Calculated properties

Crystal & System & Theory & Remark & Result \\
\hline
unsupported (010) nanosheet comprising 6 cationic layers of orthorhombic Pbcn-ZrO2 & top and bottom surfaces each with 1 H2O added per 26 Å², Miller indices of the 5.0 × 5.6 × 5.2 Å cell & r²SCAN+rVV10 & this method missed its lab check; the Pbcn crystal isn't quite a minimum; the bare film is only metastable; it may have no barrier to the lower form; only metastable & mean H2O uptake energy per molecule, relative to the adsorbate-free film (negative if downhill) -3.400 eV \\
a free-standing (101) film of 6 cation layers cut from polar orthorhombic (Pca21) Hf0.5Zr0.5O2 & polar axis c, Hf and Zr in alternate planes, 1×2 cell, with 1 × (O²⁻ added on the positive face and O²⁻ taken off on the negative face) per 74 Å² cell & r²SCAN+rVV10 & not checked against measurements; the bare film is only metastable & ΔE per added surface charge pair vs. the bare slab (ΔE < 0 is favorable) -0.989 eV; ionization energy shift with respect to the bare film (referenced to the bulk band edge, average of both faces) -0.23 eV \\
polar o-phase (Pca21) HfO2 (001) film with 6 layers of metal ions and vacuum on both sides & polar axis c, each side gains 1 H2O for every 26 Å² cell, face names follow the film's polarization when cut & r²SCAN on r²SCAN+rVV10 geometries & the same calculation in r2SCAN+rVV10 missed its lab check; the film left that phase as it relaxed, and what it became depends on the search; rough, as the bare film leaves this phase & mean H2O uptake energy per molecule, relative to the adsorbate-free film (negative if downhill) -1.787 eV \\